Calculated properties

amorphous oxide of In and Ga in the atomic ratio 1:5, O atom (bonded to 1 In and 2 Ga; 3.91 Å from the defect) at interstitial H (charge -1; as a hydroxyl; nearest metals Ga at 2.2 Å, Ga at 2.3 Å, In at 2.7 Å, Ga at 3.3 Å and Ga at 3.6 Å) / r²SCAN (remark: not checked against measurements; a learned potential made the glass; the structure isn't a minimum in HSE06; it may ionize in a larger cell; metals trap two of the electrons, and in HSE06 such forms are almost never as stable as charge +1; without the cell's charged background, about 0.2 eV higher per unit of positive charge; with the core hole its sign may differ) / ΔE$_B$(O 1s, initial state) with respect to the pristine-film O average: 0.07 eV / defect-induced initial-state shift in the O 1s binding energy of the same atom: -0.12 eV
amorphous oxide of In and Zn in the atomic ratio 1:5, O atom (bonded to 4 Zn; 3.11 Å from the defect) at an O vacancy holding one H (charge +1; as H on metal; the missing O was bonded to 4 Zn; nearest metals Zn at 1.9 Å, Zn at 2.0 Å, Zn at 2.1 Å, Zn at 3.1 Å and Zn at 3.1 Å) / r²SCAN (remark: not checked against measurements; a learned potential made the glass; without the cell's charged background, about 0.2 eV higher per unit of positive charge; with the core hole its sign may differ) / ΔE$_B$(O 1s, initial state) with respect to the pristine-film O average: 0.16 eV / defect-induced initial-state shift in the O 1s binding energy of the same atom: -0.12 eV
amorphous In-Ga-Zn oxide (In:Ga:Zn = 1:4:1), interstitial H (charge +1) / r²SCAN (remark: not checked against measurements; a learned potential made the glass; without the cell's charged background, about 0.2 eV higher per unit of positive charge; with the core hole its sign may differ; some sites include a lasting rearrangement of the glass) / initial-state O 1s core-level shift (CLS) in binding energy versus the same atoms in the pristine host, averaged first over non-OH O within a 4 Å radius of the defect and then over 32 defect sites: 0.14 eV / initial-state ΔE$_B$(O 1s) (mean for non-hydroxyl O within 4 Å of the defect, referenced to the same atoms in the defect-free cell, lowest of 32 sites): 0.01 eV / initial-state O 1s binding energy shift (averaged over non-hydroxyl O within 4 Å of the defect, relative to the same atoms in the defect-free structure, maximum of 32 sites): 0.22 eV
amorphous oxide of Ga and Zn in the atomic ratio 1:5, O atom (bonded to 4 Zn; 3.89 Å from the defect) at an O vacancy holding two H (charge 0; as two H on metals; the missing O was bonded to 4 Zn; nearest metals Zn at 1.6 Å, Zn at 2.1 Å, Zn at 2.1 Å, Zn at 2.7 Å and Zn at 3.5 Å) / r²SCAN (remark: not checked against measurements; a learned potential made the glass; includes a lasting rearrangement of the glass; with the core hole its sign may differ) / ΔE$_B$(O 1s, initial state) with respect to the pristine-film O average: 0.11 eV / defect-induced initial-state shift in the O 1s binding energy of the same atom: -0.01 eV
amorphous In-Ga-Zn oxide (In:Ga:Zn = 4:1:1), O atom (bonded to 4 In; to 2 In and 1 Ga without the defect; 1.73 Å from the defect) at an O vacancy (charge +2; the missing O was bonded to 4 In; nearest metals In at 2.0 Å, In at 2.3 Å, In at 2.5 Å, In at 2.6 Å and In at 3.1 Å) / r²SCAN (remark: not checked against measurements; a learned potential made the glass; includes a lasting rearrangement of the glass; without the cell's charged background, about 0.2 eV higher per unit of positive charge; with the core hole its sign may differ) / ΔE$_B$(O 1s, initial state) with respect to the pristine-film O average: 0.40 eV / defect-induced initial-state shift in the O 1s binding energy of the same atom: 0.42 eV
amorphous oxide of Ga and Zn in the atomic ratio 1:2, O atom (bonded to 1 Ga and 3 Zn; 3.87 Å from the defect) at an O vacancy (charge +2; the missing O was bonded to 1 Ga and 2 Zn; nearest metals Zn at 2.3 Å, Zn at 2.6 Å, Ga at 2.9 Å, Zn at 3.1 Å and Zn at 3.1 Å) / r²SCAN (remark: not checked against measurements; a learned potential made the glass; without the cell's charged background, about 0.2 eV higher per unit of positive charge; with the core hole its sign may differ) / ΔE$_B$(O 1s, initial state) with respect to the pristine-film O average: 0.44 eV / defect-induced initial-state shift in the O 1s binding energy of the same atom: -0.10 eV
amorphous oxide of In and Ga in the atomic ratio 3:1, O atom (bonded to 3 In and 1 Ga; to 2 In and 1 Ga without the defect; 2.56 Å from the defect) at an O vacancy holding one H (charge +1; as H on metal; the missing O was bonded to 3 In and 1 Ga; nearest metals Ga at 2.0 Å, In at 2.1 Å, In at 2.2 Å, In at 2.4 Å and In at 3.6 Å) / r²SCAN (remark: not checked against measurements; a learned potential made the glass; without the cell's charged background, about 0.2 eV higher per unit of positive charge; with the core hole its sign may differ) / ΔE$_B$(O 1s, initial state) with respect to the pristine-film O average: 0.07 eV / defect-induced initial-state shift in the O 1s binding energy of the same atom: 0.38 eV
amorphous In-Ga-Zn oxide (In:Ga:Zn = 2:1:2), O atom (bonded to 1 In, 1 Ga and 1 Zn; to 2 In, 1 Ga and 1 Zn without the defect; 2.43 Å from the defect) at an O vacancy holding two H (charge +2; as one H on metal and a hydroxyl; the missing O was bonded to 2 In and 1 Zn; nearest metals In at 1.8 Å, Zn at 2.5 Å, Zn at 2.7 Å, In at 2.8 Å and Zn at 3.2 Å) / r²SCAN (remark: not checked against measurements; a learned potential made the glass; the structure isn't a minimum in HSE06; includes a lasting rearrangement of the glass; without the cell's charged background, about 0.2 eV higher per unit of positive charge; with the core hole its sign may differ) / ΔE$_B$(O 1s, initial state) with respect to the pristine-film O average: -0.17 eV / defect-induced initial-state shift in the O 1s binding energy of the same atom: -0.22 eV
amorphous oxide of In and Ga in the atomic ratio 1:2, O atom (bonded to 1 In and 2 Ga; 3.38 Å from the defect) at an O vacancy (charge +2; the missing O was bonded to 1 In and 2 Ga; nearest metals Ga at 1.8 Å, In at 2.1 Å, Ga at 2.6 Å, Ga at 3.2 Å and In at 3.3 Å) / r²SCAN (remark: not checked against measurements; a learned potential made the glass; includes a lasting rearrangement of the glass; without the cell's charged background, about 0.2 eV higher per unit of positive charge; with the core hole its sign may differ) / ΔE$_B$(O 1s, initial state) with respect to the pristine-film O average: 0.08 eV / defect-induced initial-state shift in the O 1s binding energy of the same atom: -0.45 eV
amorphous oxide of Ga and Zn in the atomic ratio 5:1, O atom (bonded to 2 Ga and 1 Zn; 2.01 Å from the defect) at interstitial H (charge -1; as a hydroxyl; nearest metals Ga at 2.5 Å, Ga at 2.8 Å, Ga at 2.8 Å, Ga at 2.8 Å and Zn at 3.2 Å) / r²SCAN (remark: not checked against measurements; a learned potential made the glass; metals trap two of the electrons; without the cell's charged background, about 0.2 eV higher per unit of positive charge; with the core hole its sign may differ) / ΔE$_B$(O 1s, initial state) with respect to the pristine-film O average: 0.34 eV / defect-induced initial-state shift in the O 1s binding energy of the same atom: 0.35 eV
amorphous In-Zn oxide (In:Zn = 1:2), O atom (bonded to 1 In and 3 Zn; 2.72 Å from the defect) at interstitial H (charge +1; as a hydroxyl; nearest metals Zn at 2.4 Å, Zn at 2.4 Å, Zn at 2.5 Å, Zn at 2.6 Å and In at 2.6 Å) / r²SCAN (remark: not checked against measurements; a learned potential made the glass; without the cell's charged background, about 0.2 eV higher per unit of positive charge; with the core hole its sign may differ) / ΔE$_B$(O 1s, initial state) with respect to the pristine-film O average: 0.34 eV / defect-induced initial-state shift in the O 1s binding energy of the same atom: 0.12 eV
amorphous In-Ga oxide (In:Ga = 2:1), O atom (bonded to 2 In and 1 Ga; 2.65 Å from the defect) at interstitial H (charge -1; as H on metal; nearest metals In at 2.0 Å, In at 2.0 Å, Ga at 3.0 Å, Ga at 3.2 Å and In at 3.5 Å) / r²SCAN (remark: not checked against measurements; a learned potential made the glass; usually not the lowest form at this charge; includes a lasting rearrangement of the glass; without the cell's charged background, about 0.2 eV higher per unit of positive charge; with the core hole its sign may differ) / ΔE$_B$(O 1s, initial state) with respect to the pristine-film O average: -0.63 eV / defect-induced initial-state shift in the O 1s binding energy of the same atom: -0.27 eV
amorphous oxide of In and Ga in the atomic ratio 1:1, O atom (bonded to 1 In and 2 Ga; 2.85 Å from the defect) at an O vacancy (charge 0; the missing O was bonded to 3 In and 1 Ga; nearest metals Ga at 1.6 Å, In at 2.1 Å, In at 2.6 Å, In at 2.6 Å and Ga at 3.6 Å) / r²SCAN (remark: not checked against measurements; a learned potential made the glass; with the core hole its sign may differ) / ΔE$_B$(O 1s, initial state) with respect to the pristine-film O average: 0.50 eV / defect-induced initial-state shift in the O 1s binding energy of the same atom: -0.16 eV
amorphous 2:1:3 indium-gallium-zinc oxide, O vacancy (charge 0) / r²SCAN (remark: not checked against measurements; a learned potential made the glass; with the core hole its sign may differ; some sites may ionize in a larger cell; some sites include a lasting rearrangement of the glass) / initial-state O 1s binding energy shift (averaged over O atoms within 4 Å of the defect, relative to the same atoms in the defect-free structure, mean of 27 sites): 0.04 eV / initial-state O 1s core-level shift (CLS) in binding energy, averaged over O within a 4 Å radius of the defect versus the same atoms in the pristine host, lowest among 27 defect sites: -0.13 eV / initial-state O 1s binding energy shift (averaged over O atoms within 4 Å of the defect, relative to the same atoms in the defect-free structure, maximum of 27 sites): 0.19 eV / spread (1σ) of the initial-state O 1s BE shift among 27 sites, each the average over O atoms within 4 Å of the defect, relative to the same atoms in the defect-free structure: 0.08 eV
amorphous 2:1:1 indium-gallium-zinc oxide, O atom (bonded to 2 In and 1 Ga; 2.64 Å from the defect) at interstitial H (charge -1; as a hydroxyl; nearest metals Zn at 2.6 Å, In at 2.7 Å, In at 3.0 Å, In at 3.1 Å and In at 3.1 Å) / r²SCAN (remark: not checked against measurements; a learned potential made the glass; metals trap two of the electrons, and in HSE06 such forms are almost never as stable as charge +1; includes a lasting rearrangement of the glass; without the cell's charged background, about 0.2 eV higher per unit of positive charge; with the core hole its sign may differ) / ΔE$_B$(O 1s, initial state) with respect to the pristine-film O average: -0.42 eV / defect-induced initial-state shift in the O 1s binding energy of the same atom: -0.23 eV
amorphous 5:1:6 indium-gallium-zinc oxide, O atom (bonded to 4 In; 3.96 Å from the defect) at interstitial H (charge -1; as H on metal; nearest metals Zn at 1.7 Å, In at 1.9 Å, Zn at 2.2 Å, Zn at 3.3 Å and In at 3.5 Å) / r²SCAN (remark: not checked against measurements; a learned potential made the glass; usually not the lowest form at this charge; without the cell's charged background, about 0.2 eV higher per unit of positive charge; with the core hole its sign may differ) / ΔE$_B$(O 1s, initial state) with respect to the pristine-film O average: 0.19 eV / defect-induced initial-state shift in the O 1s binding energy of the same atom: -0.23 eV